GaBiO<sub>3</sub> in R3c, No. 161 by hybrid DFT (HSE06) -> theoretical E<sub>g</sub> 4.4 eV
In<sub>2</sub>Zn<sub>5</sub>Ba<sub>3</sub>O<sub>11</sub> in F-43m, No. 216 by hybrid DFT (HSE06) -> formation energy from the elements -1.9 eV per atom
YZr in Pbcm by DFT (r2SCAN) -> mean atomic volume 28 Å³ per atom
Mn16Rh15AgSi16 in Cm by DFT (r2SCAN) -> site magnetic moment (max.) 3.80 μB, μ<sub>0M</sub> 1.06 T, Fermi-level spin polarization magnitude 22 %, energy of the lowest non-ferromagnetic order relative to the ferromagnetic state 17 meV per magnetic atom
Hf7Se in Fm-3m by DFT (r2SCAN) -> ρ 13.01 g/cm3, formation energy ΔE<sub>cp</sub> relative to the most competing phases 311 meV/atom, atomisation energy per atom 5.92 eV per atom, total DOS at the Fermi energy 1.14 per eV per atom
GdPdAl in P-62m, (11-20) surface by DFT (r2SCAN) -> surface energy σ 1.3 J m-2
MoVO<sub>2</sub> in R-3m, No. 166 by DFT (r2SCAN) -> mean atomic volume 11 Å³ per atom
PdSr<sub>3</sub>Sb<sub>2</sub> in Pnma, No. 62 by r²SCANh -> formation energy from the elements -1.2 eV per atom
Hf3ZrO in Cm, (001) surface by the study of adsorption in BEEF-vdW (on RPBE's structures) -> Bayesian error estimate for the CO adsorption energy (BEEF-vdW) 0.36 eV
NiCo<sub>4</sub>Zr<sub>5</sub> in Cmcm, No. 63 by DFT (r2SCAN) -> mean atomic volume 16 Å³ per atom
AgAlSnSe4 in I-4 by r²SCAN+rVV10 -> mean atomic volume 27 Å³ per atom
In<sub>3</sub>AsTe<sub>3</sub> in Cm, No. 8 by G0W0 from r²SCAN -> quasi-particle gap from single-shot GW 0.45 eV
Al<sub>4</sub>CaSrO<sub>8</sub> in Imm2, No. 44 by G0W0 with spin-orbit coupling -> theoretical E<sub>g</sub> 7.4 eV
Sn<sub>2</sub>CuCoZr<sub>2</sub> in I-42d, No. 122, (100) face by DFT (r2SCAN) -> CH<sub>4</sub> adsorption energy ΔE<sub>ads</sub> in the molecular state from r2SCAN -0.42 eV
PtNiGe<sub>2</sub> in P2<sub>1</sub>/m, No. 11, (011) face by RPBE (remark: on (011), O next to Ge, H to Pt) -> dissociative adsorption barrier of gas-phase H<sub>2</sub>O (RPBE) 0.66 eV, H<sub>2</sub>O dissociation TS energy (RPBE) 0.66 eV
Bi<sub>2</sub>TlCs<sub>3</sub> in Ibam, No. 72, (031) face by r²SCAN+rVV10 -> surface energy σ 0.3 J m-2
Mo<sub>3</sub>Pr<sub>2</sub>O<sub>12</sub> in C2/c, No. 15 by hybrid DFT (HSE06) (remark: 4f levels left out) -> theoretical E<sub>g</sub> 5.0 eV
LuAlB4 in Cmmm, (001) surface by r²SCAN+rVV10 -> surface energy σ 2.3 J m-2
ZrSc<sub>8</sub>N<sub>6</sub> in C2/m, No. 12 by DFT (r2SCAN) -> mean atomic volume 14 Å³ per atom
ScMg<sub>2</sub>SbO<sub>6</sub> in R3, No. 146 by r²SCAN+U, scaled to measurement -> Mn²⁺ emission energy (r2SCAN+U) 1.78 eV
Cu<sub>8</sub>Mg in I4/mmm, No. 139, (211) face by DFT (r2SCAN) -> surface energy σ 1.6 J m-2
Sn<sub>5</sub>Zn<sub>2</sub>Hg<sub>3</sub>Cu<sub>10</sub>S<sub>20</sub> in C2, No. 5, Zn self-interstitial by a hydrogen-like model (on r²SCAN's band mass) (remark: a hydrogen-like estimate) -> defect donor level below the conduction band edge 0.01 eV, deepest defect level measured from the nearest band edge 0.03 eV
SnGaSr<sub>2</sub>N in P2<sub>1</sub>/m, No. 11 by r²SCAN+rVV10 -> magnetization M 0.0 Bohr magnetons per atom
Cu<sub>2</sub>SrSiSe<sub>4</sub> in I222, No. 23, (010) face by DFT (r2SCAN) -> surface energy σ 0.2 J m-2